r²SCAN predicts that the 11 non-hydroxyl O atoms (those within 4 Å of the defect) at interstitial H (charge -1; as a hydroxyl; nearest metals Zn at 2.3 Å, In at 2.5 Å, In at 2.6 Å, In at 2.7 Å and In at 2.9 Å) in amorphous InGaZnO4 (cooled at 270 K/ps) (remark: not checked against measurements; a learned potential made the glass; metals trap two of the electrons, and in HSE06 such forms are almost never as stable as charge +1; without the cell's charged background, about 0.2 eV higher per unit of positive charge) has a mean initial-state O 1s core-level shift (CLS) in binding energy vs. the same atoms without the defect of -0.24 eV.